Calculated properties

Calculations on ordered In₀.₅Ga₁.₅O₃ (space group R-3, No. 148) with r2SCAN yield an enthalpy of formation of -1.96 eV per atom.

With r2SCAN, we obtain for Bi2 Ca3 N4 Na1 (space group Pmmm, No. 47) an enthalpy of formation of -0.57 eV per atom.

Calculations on Nb5 Sb2 Si1 (space group I4/mcm, No. 140) with r²SCAN+rVV10 yield an enthalpy of formation of -0.48 eV per atom.

Calculations on Ba1 Ge1 Ni2 (space group P6₃/mmc, No. 194) with r2SCAN yield an enthalpy of formation of -0.37 eV per atom.

With HSE06, we obtain for MgNiP2O7 (space group P1) an enthalpy of formation of -2.35 eV per atom.

Calculations on NaBa3RuS6 (space group R-3c) with r2SCAN yield an enthalpy of formation of -1.58 eV per atom.

With r2SCAN, we obtain for O6 Si2 Ti1 (space group C2, No. 5) an enthalpy of formation of -3.07 eV per atom.

Calculations on DyFeB4 (space group P2/m) with r2SCAN yield an enthalpy of formation of -0.60 eV per atom.

Calculations on HfZr2Pd (space group Cmcm) with r2SCAN yield an enthalpy of formation of -0.34 eV per atom.

With r²SCAN+U, we obtain for Bi2 Na1 O6 Sb1 (space group Pa-3, No. 205) an enthalpy of formation of -1.62 eV per atom.

With HSE06, we obtain for delafossite AuAlO₂ (space group R-3m, No. 166) an enthalpy of formation of -1.93 eV per atom.

Calculations on As1 In3 Te2 (space group P-3m1, No. 164) with r²SCAN+rVV10 yield an enthalpy of formation of -0.34 eV per atom.

With r2SCAN, we obtain for Sr2TiTaO6 (space group I4/m) an enthalpy of formation of -3.34 eV per atom.

Calculations on Cs2 Ge3 Hf3 O16 W1 (space group Cm, No. 8) with r²SCANh yield an enthalpy of formation of -2.64 eV per atom.

With r2SCAN, we obtain for Mn1 O4 Ti1 (space group Cmmm, No. 65) an enthalpy of formation of -2.65 eV per atom.

With r2SCAN, we obtain for Zn4 Zr5 (space group I4/mmm, No. 139) an enthalpy of formation of -0.28 eV per atom.